tetragonal Fe2As (P4/nmm), (100) surface, 5.5 Å film; PBE; net spin moment: 1.61 μB per atom
CrFeCoSi (F-43m), (110) surface, 8.0 Å film; revPBE (remark: doubtful); net spin moment: 1.07 μB per atom
CoB (cobalt monoboride), (010) film, around 11 angstroms thick, outermost boron swapped out for carbon; PBEsol; net spin moment: 0.03 μB per atom
Fe1 H2 O2 (P-3m1, trigonal), sheet, number of layers: 3; LDA+U (remark: doubtful: the run may have ended in a false, metastable or unconverged electronic or spin state); net spin moment: 0.80 μB per atom
Ba2CoMnO5 (P4/mmm); PBE; net spin moment: 0.70 μB per atom
Ni3 Pt1(110) surface (C2/m, monoclinic), d_slab = 8.8 Å; LDA; net spin moment: 0.63 μB per atom
L10 MnGa (P4/mmm, tetragonal); r²SCAN; net spin moment: 1.42 μB per atom
Al1 Mn1 Ni1 Si1 (F-43m, cubic); LDA; net spin moment: 0.05 μB per atom
Co (Fm-3m), (111) surface, 8.0 Å film; PBEsol; net spin moment: 1.66 μB per atom
Co1 Cu1 Ni1(010) surface (Imm2, orthorhombic), d_slab = 3.5 Å; PBEsol; net spin moment: 0.79 μB per atom
Hf1 O4 V1, (010) film, t_film ≈ 13 Å, surface ∥ parent {110}_tet, S replacing the outermost O; PBEsol; net spin moment: 0.17 μB per atom
Fe (Fm-3m), (001) surface, 3.4 Å film; PBEsol (remark: doubtful); net spin moment: 2.66 μB per atom
Co1 Mn1 P1(010) surface (Pnma, orthorhombic), d_slab = 6.8 Å; r²SCAN; net spin moment: 1.22 μB per atom
Fe1 Mn1 Ni2 (P4/mmm, tetragonal); WC; net spin moment: 1.86 μB per atom
PbO-type iron(II) telluride, sheet, number of layers: 2; optB88-vdW; net spin moment: 1.06 μB per atom
Ni (Fm-3m), (001) surface, 21.1 Å film; r²SCAN; net spin moment: 0.75 μB per atom
Mn3NiTi2O8 (R-3m); PBEsol (remark: not the ground state); net spin moment: 1.18 μB per atom
CrAlO2Cl2 (Pmm2), sheet, 1 layer; r²SCAN; net spin moment: 0.50 μB per atom
Co3 Ge2(11-20) surface (P-6m2, hexagonal), d_slab = 5.8 Å; PBE; net spin moment: 0.57 μB per atom
Co1 Rh1(10-10) surface (P63/mmc, hexagonal), d_slab = 4.6 Å; PBE; net spin moment: 1.33 μB per atom
Ag1 Co1 Cu1(110) surface (I4mm, tetragonal), d_slab = 9.2 Å; PW91; net spin moment: 0.56 μB per atom
Co1 Fe1(110) surface (Pm-3m, cubic), d_slab = 11.9 Å; LDA; net spin moment: 2.20 μB per atom
Mg1 Mn1 S2(010) surface (Cm, monoclinic), d_slab = 3.6 Å; HSE06 (remark: not the ground state); net spin moment: 1.25 μB per atom
Co1 Ni1 Si1(110) surface (F-43m, cubic), d_slab = 3.8 Å; PBEsol; net spin moment: 0.46 μB per atom